trigonal Pt2VS6 in P-3m1 / DFT (LDA) / magnetic moment 0.1 μ_B/atom
trigonal ordered In2.5Al0.5BN4 in P3m1, under an applied pressure of 3 GPa / r2SCANh / calculated smallest valence-to-conduction band gap at the same k-point 0.809 eV
monoclinic Sn2MoHfS8 in C2/m, +1.6% (001) biaxial strain / DFT (r2SCAN) / a-axis length 12.81 Å / unit cell dimension b 7.534 Å / c lattice constant 7.081 Å / mass density 4.501 g cm⁻³ / mean nearest-neighbor separation 2.492 Å / minimum first-shell distance around Hf 2.543 Å
triclinic C16H12N8Se2 in P-1 / MACE-MPA-0+D3(BJ) (machine-learned potential) / ΔEf 0.0 eV per atom
orthorhombic Al3Si5N9O in Pbcm / DFT (PBEsol) (remark: without LO-TO splitting) / highest-frequency Γ mode without LO–TO splitting 1248 cm⁻¹
rhombohedral SbN9 in R-3 / HSE06+D3 / a-axis length 7.200 Å / c lattice constant 20.16 Å / mass density 2.729 g cm⁻³ / mean nearest-neighbor separation 1.260 Å / minimum first-shell distance around Sb 2.139 Å / longest Sb–neighbour distance in the first coordination sphere 2.139 Å
hexagonal NbZr3Sb2As2 in P-6m2 / DFT (PBEsol) / calculated band-gap energy 0.0 eV
monoclinic Zn2MgCa3N2As2 in Pm, cell parameters taken from Ca3CdZn2N2As2 / DFT (r2SCAN) / calculated smallest valence-to-conduction band gap at the same k-point 0.998 eV
trigonal Ti2VSi2C5 in P3m1 / r2SCAN+SOC / calculated band-gap energy 0.0 eV
TiRuIr2Si5 in P3m1, on the lattice of TiRuNi2Si5 / DFT (r2SCAN) / mean nearest-neighbor separation 2.373 Å / ⟨d⟩ from the Ir site to its 8 NNs 2.405 Å
monoclinic ordered Mo0.5W0.5Pt2Si3 in Pm, -3% (001) biaxial strain, out-of-plane dimension fixed / PET-OMAD-S (machine-learned potential) / energy difference ΔE with respect to the unstrained lattice 43.09 meV per atom / avg. in-plane stress (+ = tension) -17.00 GPa
tetragonal Sn3Zn5La2 in P-4m2 / PET-OMat-S (machine-learned potential) / volume per atom 23 Å³ per atom
rhombohedral Cu6Co in R-3 / DFT (r2SCAN) / mass density 9.092 g cm⁻³ / mean nearest-neighbor separation 2.527 Å / a-axis length 6.698 Å / c lattice constant 6.208 Å / ⟨d⟩ from the Co site to its 12 NNs 2.533 Å
Zr4RuAlC2 in P-6m2 / DFT (r2SCAN) / volume per atom 16 Å³ per atom
Be2Mg3SSe4 in I-4m2 / DFT (PBEsol) / electron effective mass m* 0.26 m₀
cubic Co2TaMg in Fm-3m, cell parameters taken from MgZrCo2 / DFT (PBEsol) / elastic constant C12 93.99 GPa / elastic constant C44 80.45 GPa / largest atomic spin magnetic moment 0.611 μ_B / ν_VRH 0.272 / longitudinal wave velocity of the polycrystalline aggregate 4.990 km s⁻¹ / vt (polycrystal) 2.794 km s⁻¹
trigonal ordered Ga1.5Al1.5N2Sb in P3m1 / hybrid DFT (HSE06) / calculated band-gap energy 0.0 eV
cubic SiI4 (silicon tetraiodide) in I-43m / HSE06+BSE / electron–hole binding energy of the lowest direct excitonic state 1.340 eV
orthorhombic Al2Ni2PtCu in Amm2, +0.8% strain applied along the [001] axis / hybrid DFT (HSE06) / volume per atom 13 Å³ per atom
tetragonal GaRh6Zr in P4/mmm / PET-OMat-S (machine-learned potential) / min. optical phonon freq. at Γ (imag. as negative) 102.3 cm⁻¹
orthorhombic Al2ScLaO6 in Imm2, +1.6% (001) biaxial strain / DFT (r2SCAN) / calculated band-gap energy 4.2 eV
ZrMoSi in Pnma, +2% biaxial strain in the (100) plane, other dimensions held / PET-OMat-S (machine-learned potential) / energy difference ΔE with respect to the unstrained lattice 16.33 meV per atom / avg. in-plane stress (+ = tension) 7.334 GPa
cubic HgCsCl3 in Pm-3m / DFT (LDA) / electronic density of states near the Fermi level (within about 0.2 eV) 0.147 states/eV per atom / Hill-averaged shear modulus GH 15.49 GPa / VRH-averaged elastic modulus E 41.39 GPa / elastic constant C11 76.18 GPa / elastic constant C12 25.07 GPa / elastic constant C44 10.94 GPa
cubic BTO, +1.5% shear, axes [001] and [110] / PBEsol0 / calculated band-gap energy 3.8 eV; vs observed: unstrained BaTiO3 (Pm-3m): band gap 3.41 eV (thermal gap from high-temperature equilibrium conductivity (above 600 C), conductivity minimum vs PO2)
cubic Cu3Cr in Pm-3m / PET-OMat-S (machine-learned potential) (remark: not the ground state) / ΔEf 0.2 eV per atom
tetragonal Na2SiMoN4 in I-4, +1.5% (001) biaxial strain / hybrid DFT (HSE06) / volume per atom 14 Å³ per atom
tetragonal ordered Cd0.25Zn0.5Hg0.25S in I-4, cell parameters taken from CdZn2HgSe4 / sX-LDA / calculated band-gap energy 1.3 eV
rutile-type palladium(II) fluoride in P4_2/mnm, initially in the rutile phase / vdW-DF2 / electronic density of states near the Fermi level (within about 0.2 eV) 0.922 states/eV per atom
Mg2Pt4AlGa3 in C2 / PET-OMAD-S (machine-learned potential) / ΔEf -0.7 eV per atom
L12 FePd3 in Pm-3m, at 2.5 GPa / DFT (r2SCAN) / a-axis length 3.843 Å / mass density 10.97 g cm⁻³ / mean nearest-neighbor separation 2.718 Å / minimum first-shell distance around Pd 2.718 Å / longest Pd–neighbour distance in the first coordination sphere 2.718 Å / relative volume change -1.290 %; vs observed: FePd3 (L1_2, Pm-3m) at ambient pressure: a = 3.848 Å
cubic RhV4Nb in F-43m / hybrid DFT (HSE06) / electronic density of states near the Fermi level (within about 0.2 eV) 0.794 states/eV per atom
orthorhombic Al4AuNiSr2 in Amm2 / MGGAC / calculated band-gap energy 0.0 eV